When ZnAu₂Sc₃ (P4/mmm, #123) is calculated with r²SCAN, the ΔHf is -0.71 eV/atom.